{"compound": "LaPtGe3", "space_group": "I4mm, tetragonal", "system": "+3% uniaxial strain along [001]", "method": "DFT-PBEsol", "lowest optical phonon at the zone centre (negative if imaginary) [cm⁻¹]": 76.63}
{"compound": "TaMnRu2", "space_group": "P4/mmm", "method": "hybrid DFT (HSE06)", "calculated band gap [eV]": 0.00}
{"compound": "Hf4Ru", "space_group": "I4/m", "system": "at 6 GPa", "method": "SevenNet-0 (machine-learned potential)", "volume [Å³ per atom]": 19.5}
{"compound": "D022 VPd3", "system": "+3% shear strain between [100] and [001]", "method": "WC", "net moment [μB per atom]": 0.12}
{"compound": "SrCaSSe", "space_group": "R3m, rhombohedral", "method": "sX-LDA", "calculated band gap [eV]": 2.71}
{"compound": "YIr2Ga2", "space_group": "I4/mmm, tetragonal", "method": "MACE-MPA-0 (machine-learned potential)", "volume [Å³ per atom]": 18.1}
{"compound": "K2HfF4Cl2", "space_group": "C2/m, monoclinic", "method": "DFT-PBEsol", "energy of formation [eV per atom]": -2.95}
{"compound": "Ge2C3", "space_group": "I-4m2", "method": "hybrid DFT (HSE06)", "calculated smallest direct gap [eV]": 1.933}
{"compound": "TiZrPbSe6", "space_group": "R3, rhombohedral", "method": "hybrid DFT (HSE06)", "calculated band gap [eV]": 0.00}
{"compound": "RhCu3", "space_group": "P-6m2, hexagonal", "method": "mBEEF", "volume [Å³ per atom]": 12.1}
{"compound": "Ge5Si3", "space_group": "Pm, monoclinic", "system": "+1.2% biaxial strain in the (001) plane", "method": "MACE-MPA-0 (machine-learned potential)", "volume [Å³ per atom]": 22.6}
{"compound": "orthorhombic platinum monosilicide", "method": "DFT (r2SCAN)", "density of states within about 0.2 eV of the Fermi level [states/eV per atom]": 0.228}